First-principles data

Ta2ZrS2Se4 (P3m1); HSE03; mean density of states in a window of roughly ±0.2 eV centred on E_F: 0.482 states/eV per atom